formula; space group; theory; result
orthorhombic Cu₂SiTe₂Se; Cmc2₁, #36; r²SCAN+rVV10; net moment 0.00 μB per atom
UMn; I213; r²SCAN; net moment 0.59 μB per atom
monoclinic PbCu₂CdTe₃S; Cm, #8; r²SCAN+rVV10; "shear modulus 17 GPa; Young's modulus 45 GPa"
hexagonal AcIr₃Zn₂; P6/mmm, #191; r²SCAN; bulk modulus 171 GPa